DFT results

Y2Ga3Al2N7 in R3m, on the lattice of Y2Sc3Al2N7; GGA-PBEsol; mean NN distance 2.208 angstrom; average distance from the Ga site to its 6 nearest neighbors 2.211 angstrom
β-tridymite SiO2 in #194, ε = +2.4% along [11-20], all other strain components zero; r2SCAN meta-GGA; mean NN distance 1.614 angstrom; shortest O–X distance (X in the first shell) 1.611 angstrom; distance from oxygen to the furthest atom in its first coordination sphere 1.619 angstrom
intermetallic GaAlBi2 in #160, at the lattice parameters of GaAlSb2; GGA-PBE; mean NN distance 2.694 angstrom; average distance from the Bi site to its 4 nearest neighbors 2.695 angstrom
Mn6GeSi in P4/mmm, on the lattice of Ru6GeSi; GGA-PBE; mean NN distance 2.619 angstrom; average distance from the Mn site to its 12 nearest neighbors 2.694 angstrom